First-principles data

Formula; Case; Method; Remark; Result
surface reaction BN(C(CH3)(NCH3))(CH3)(ads) → Me-amd(ads) + B(ads) on Rh(111); Me-amd: N,N'-dimethylacetamidinate; r2SCAN+rVV10//rev-vdW-DF2; "not checked against measurements; the slab's lower magnetic state isn't used"; reaction energy relative to isolated adsorbed species, without coadsorbate interactions 0.89 eV
clean (100)-oriented TiN surface; "reaction MoO2Cl2 → MoO2Cl* + Cl* at a full inhibitor layer of pyridine (bound by pyridine → C5H4N* + ½ H2; 4.5 per nm²), less one molecule per cell,, surface cell area 1.78 nm²"; rev-vdW-DF2//r2SCAN+rVV10; not checked against measurements; reaction energy before product desorption, relative to the separated reactants -1.52 eV
H transfer to the surface, SiH3OC(CH3)(CHC(CH3)(O))* → SiH2OC(CH3)(CHC(CH3)(O))* + H*, on Pt(111); -; r2SCAN+rVV10//rev-vdW-DF2; "not checked against measurements; a lower, chelated state may have been missed"; reaction energy relative to isolated adsorbed species, without coadsorbate interactions -2.20 eV
CCHCHCHCC* → CCHCHCHC* + C* on Ir(111); -; rev-vdW-DF2; not checked against measurements; reaction energy relative to isolated adsorbed species, without coadsorbate interactions -0.56 eV
bare W(110); "reaction MoO2Cl2 → MoO2Cl* + Cl* at a full inhibitor layer of butanal (bound by butanal → C4H7O* + ½ H2; 4.0 per nm²), less one molecule per cell,, 1.48 nm² cell"; r2SCAN+rVV10; not checked against measurements; reaction energy before product desorption, relative to the separated reactants -4.23 eV
reaction Al(N(CH3)2)* + H* → Al* + HN(CH3)2* on Al-terminated Al3Ta(110); -; RPBE//rev-vdW-DF2; this method puts whole depositions too far uphill; reaction energy relative to isolated adsorbed species, without coadsorbate interactions -0.52 eV
surface reaction SiF2CH3_ads → CH3_ads + SiF2_ads over Mo(110); -; optB88-vdW//rev-vdW-DF2; not checked against measurements; reaction energy relative to isolated adsorbed species, without coadsorbate interactions -0.02 eV
CH3CH(CH3)CHC(CH3)CH3* → CH3C(CH3)CHC(CH3)CH3* + H* on Ru(10-11); -; RPBE//rev-vdW-DF2; not checked against measurements; reaction energy relative to isolated adsorbed species, without coadsorbate interactions -0.04 eV
otherwise H-saturated Ge(110); "reaction Si2H5* → SiH* + SiH4(g) (elimination from an adsorbed fragment; the group's SiH3 leaves with one of its own H atoms) at two bonded surface atoms (Ge-Si2H5 and Ge-H), 1.36 nm² supercell"; ωB97M-V//r2SCAN+rVV10; not checked against measurements; "reaction energy to the separated products 2.17 eV; reaction energy ΔE before by-product desorption, products adsorbed 1.87 eV; desorption energy E_des (gaseous product) 0.30 eV"
Si0.5Ge0.5(100)-2×1 capped with one F per dimer atom; etch step H(g) → H (on the site's own Si), with the surface's Ge-Si parted (the first reaction of H• near the Si-Ge dimer bond of (*Ge)2(*GeF)SiF), initial Si site coordination: 1 F at 1.59 Å + 3 Ge at 2.38/2.39/2.46 Å, A_cell = 1.22 nm²; HSE06-D3(BJ)//r2SCAN+rVV10; "not checked against measurements; its electronic state is in doubt; one random arrangement of the alloy"; ΔE_rxn (separated reactants → product) -1.20 eV
reaction SiH3SiH* → SiH3* + SiH* on Si/Ti-terminated C54-TiSi2(131) (axes a < b < c); -; rev-vdW-DF2; "not checked against measurements; an adsorbate has partly split"; reaction energy relative to isolated adsorbed species, without coadsorbate interactions -0.61 eV
reaction Pt(acac)* → Pt(CH3C(O)CHC(CH2)O)* + H* on Si-terminated PtSi(011) (axes b < a < c); acac: acetylacetonate; r2SCAN+rVV10//rev-vdW-DF2; this method puts whole depositions too far uphill; reaction energy relative to isolated adsorbed species, without coadsorbate interactions -0.21 eV
the reaction H2* → 2 H* on Sc/Si-terminated ScSi(010) (axes c < a < b); -; RPBE//rev-vdW-DF2; not checked against measurements; reaction energy relative to isolated adsorbed species, without coadsorbate interactions -0.55 eV
dissociation of adsorbed AlH(CH2CHCH2) into adsorbed Al(CH2CHCH2) and H on the Al/Co-terminated CoAl(110) surface; -; optB88-vdW//rev-vdW-DF2; this method puts whole depositions too far uphill; reaction energy relative to isolated adsorbed species, without coadsorbate interactions -0.49 eV
OH-terminated amorphous Al2O3 (7.2 OH nm⁻²); "reaction [C6H6N]* + MoCl5 → Cl* + [C6H6N]MoCl4 at a full inhibitor layer of aniline (bound by aniline + OH* → C6H6N* + H2O; 4.5 per nm²), less one molecule per cell,, surface cell area 1.11 nm²"; HSE06-D3(BJ)//r2SCAN+rVV10; "not checked against measurements; one patch of a glass that a learned potential made; the slab has a lower form"; ΔEr for non-interacting reactants going to non-interacting products -0.56 eV
the reaction WOCl3* → WOCl2* + Cl* on Si-terminated tetragonal WSi2(112); -; optB88-vdW//rev-vdW-DF2; "this method puts whole depositions too far uphill; the surface itself rearranges"; reaction energy relative to isolated adsorbed species, without coadsorbate interactions -0.74 eV
H-passivated Si(001)-(2×1) with +3.0% biaxial in-plane strain; reaction H* + H* → H2(g) (recombinative desorption) at the two atoms of one dimer (Si-H and Si-H), 2.51 nm² supercell; r2SCAN+rVV10; not checked against measurements; "reaction energy to the separated products 2.17 eV; reaction energy ΔE before by-product desorption, products adsorbed 2.14 eV; desorption energy E_des (gaseous product) 0.03 eV"
bare a-HfO2 slab; ligand transfer O* + PCl3 → O-PCl2* + Cl*, which hands Cl to a top Hf atom (originally bonded to 5 O), 1.19 nm² supercell; r2SCAN+rVV10; "not checked against measurements; one patch of a glass that a learned potential made"; "ΔE_rxn (separated reactants → product) -2.97 eV; reaction energy relative to the separated reactants, at the most favorable site found -3.57 eV"
the reaction Co(CH2CHCH2)* + H* → Co* + CH3CHCH2* on Co(0001); -; optB88-vdW//rev-vdW-DF2; this method puts whole depositions too far uphill; reaction energy relative to isolated adsorbed species, without coadsorbate interactions 0.09 eV
amorphous Si3N4 with 4.3 F and 4.3 NH per nm²; reaction N-H* + HfCp(NMe2)3 → N-Hf(C5H5)(NMe2)2* + HNMe2 (HfCp(NMe2)3 = (cyclopentadienyl)tris(dimethylamido)hafnium), 1.16 nm² cell; HSE06-D3(BJ)//r2SCAN+rVV10; "not checked against measurements; its edge-sharing tetrahedra may be unusually reactive; one patch of a glass that a learned potential made; other bonds change too; the slab has a lower form"; "reaction energy before product desorption, relative to the separated reactants -1.69 eV; ΔEr for non-interacting reactants going to non-interacting products -0.87 eV; desorption energy E_des of the gas-phase product 0.82 eV"
reaction Hf(N(CH3)2)(NH3)* → Hf(N(CH3)2)* + NH3* on Hf/N-terminated HfN(100); -; r2SCAN+rVV10//rev-vdW-DF2; "this method puts whole depositions too far uphill; the program warned about an electronic state"; reaction energy relative to isolated adsorbed species, without coadsorbate interactions 0.03 eV
reaction Sc(acac)3* → Sc(acac)2* + acac* on Al/Sc-terminated Al3Sc(111); acac: acetylacetonate; rev-vdW-DF2; this method puts whole depositions too far uphill; reaction energy relative to isolated adsorbed species, without coadsorbate interactions 0.02 eV
amorphous SiBCN with 8% H (modelled as Si28B24N54C8H10); reaction Si-C + H2O → Si-OH + H-C of one molecule with one Si-C bond, mean over 3 typical bonds; PBE0-D3(BJ) on r2SCAN+rVV10 geometries; "the same calculation in r2SCAN+rVV10 missed its lab check on reaction energies; the glass is a bond-switching model; this glass's gap and easiest reactions may be those of defects; many such bonds gave no path; at some sites the attacked bond doesn't fully break"; overall reaction energy from the free gas molecule and guest-free glass to the product (negative if downhill) 1.66 eV
CHCHCHCHCHC(ads) → CHCHCHC(ads) + C2H2(ads) on γ-TiAl(110) with Al termination; -; optB88-vdW//rev-vdW-DF2; not checked against measurements; reaction energy relative to isolated adsorbed species, without coadsorbate interactions -0.64 eV
surface reaction TiF4(ads) + AlI2(ads) → AlFI2(ads) + TiF3(ads) on Al-terminated Al3Ti(110); -; RPBE//rev-vdW-DF2; this method puts whole depositions too far uphill; reaction energy relative to isolated adsorbed species, without coadsorbate interactions 0.46 eV
reaction AlCpI2* → AlI2* + (Cp)* on Al-terminated θ-CuAl2(001); -; optB88-vdW//rev-vdW-DF2; "this method puts whole depositions too far uphill; an adsorbate has partly split"; reaction energy relative to isolated adsorbed species, without coadsorbate interactions -0.07 eV
decomposition of adsorbed cyclo[CH(O)CH2CH2CHCHCH2CH2CH] to adsorbed 1,5-cyclooctadiene and adsorbed O on Cu(111); cod: 1,5-cyclooctadiene; optB88-vdW//rev-vdW-DF2; not checked against measurements; reaction energy relative to isolated adsorbed species, without coadsorbate interactions -0.10 eV
reaction Al(CH3CH(CH2)CH3)2(iPr-amd)* → Al(CH3CH(CH2)CH3)2* + iPr-amd* on Al/Ni-terminated NiAl(110); iPr-amd: N,N'-diisopropylacetamidinate; rev-vdW-DF2; this method puts whole depositions too far uphill; reaction energy relative to isolated adsorbed species, without coadsorbate interactions -0.31 eV
the reaction MoH2* → MoH* + H* on Si-terminated tetragonal MoSi2(112); -; optB88-vdW//rev-vdW-DF2; this method puts whole depositions too far uphill; reaction energy relative to isolated adsorbed species, without coadsorbate interactions -0.11 eV
the reaction MoO(NH)Cl4* → MoO(HCl)NCl3* on Mo/N-terminated β-Mo2N(001); -; rev-vdW-DF2; this method puts whole depositions too far uphill; reaction energy relative to isolated adsorbed species, without coadsorbate interactions 0.20 eV
cyclo[C(CH2CH3)(SiCl3)CHCHCHCH](a) → cyclo[C(CH2CH3)(SiCl2)CHCHCHCH](a) + Cl(a) step on a NiSi2(111) slab with Si termination; -; r2SCAN+rVV10//rev-vdW-DF2; not checked against measurements; reaction energy relative to isolated adsorbed species, without coadsorbate interactions -1.05 eV
otherwise adsorbate-free GaN(10-10) surface; "reaction Ga(CH3)2* → GaCH3* + CH3* (decomposition of an adsorbed fragment; the group's CH3 moves to a surface Ga atom that is three or more bonds from its site, and its Ga atom bonds to a surface N atom that is two bonds from its site) at two bonded surface atoms (Ga-H and N-Ga(CH3)2), 1.32 nm² supercell"; RPBE//r2SCAN+rVV10; not checked against measurements; "ΔrE -0.21 eV; ΔEr (product at best site found) -0.38 eV"